According to r2SCAN on r2SCAN+rVV10 geometries, a free-standing Hf0.5Zr0.5O2 slab (parent phase: tetragonal P42/nmc, orientation: (001), cation layers: 6) (indexed on a 3.6 × 3.6 × 5.2 Å cell, Hf and Zr in alternate planes, with 4 H2O taken up on each face per 26 Å² cell) (remark: not checked against measurements; it may have no barrier to the lower form; only metastable) has an E_form from bulk monoclinic P21/c and free molecular H2O at 0 K of -95.1 meV per cation.